Calculated properties

When monoclinic BiCuO2 in P2_1/m, no. 11 ((001)-plane biaxial strain: -1.5%) is calculated with DFT-PBEsol, the volume is 15.7 Å³ per atom.